orthorhombic yttrium scandium indium nitride (YScInN3) (space group Pmmn), (010) surface plane, 4.7 Å thin film by SCAN+rVV10 (remark: doubtful: it includes the strain energy of another functional's geometry) -> surface energy 1.15 J/m2
orthorhombic hafnium niobium phosphide (HfNb2P) (space group Cmcm), (010) surface plane, 14.7 Å thin film by TM (remark: doubtful: it includes the strain energy of another functional's geometry) -> surface energy 2.68 J/m2
orthorhombic barium yttrium silver selenide (BaYAgSe3) (space group Cmcm), (110) surface plane, 8.1 Å thin film by HSE12s (remark: doubtful: it includes the strain energy of another functional's geometry) -> surface energy 0.54 J/m2
Sc6RuGe2 (space group P-62m), (10-10) surface, 12.5 Å film by GGA-PBEsol -> surface energy 1.35 J/m2
Ti3VC2Sb2 (space group P3m1), (11-20) surface, 8.0 Å film by GGA-PBEsol -> surface energy 1.96 J/m2
monoclinic calcium copper silicide (Ca3Cu4Si2) (space group C2/m), (010) surface plane, 8.0 Å thin film by PET-OMat-S (machine-learned potential) -> surface energy 0.96 J/m2
orthorhombic intermetallic LaZn4 (110) (space group Cmcm), 21.3 Å thin film by SevenNet-l3i5 (machine-learned potential) (remark: doubtful) -> surface energy 0.67 J/m2
La6Te3SeS2 (space group C2/m), (010) surface, 19.3 Å film by vdW-DF (remark: doubtful: it includes the strain energy of another functional's geometry) -> surface energy 0.95 J/m2
Li2O (space group Fm-3m), (110) surface, 11.3 Å film by HSE06 -> surface energy 1.01 J/m2
tetragonal titanium telluride (Ti2Te) (space group I4/mmm), (100) surface plane, 8.7 Å thin film by r2SCAN+SOC (remark: doubtful: it includes the strain energy of another functional's geometry) -> surface energy 1.43 J/m2
rhombohedral intermetallic Mg3TiRh4 (10-10) (space group R-3m), 5.0 Å thin film by GGA-PBEsol -> surface energy 2.10 J/m2
orthorhombic Pb2CdSSe2 (100) (space group Imm2), 10.3 Å thin film by LDA (remark: doubtful: it includes the strain energy of another functional's geometry) -> surface energy 0.68 J/m2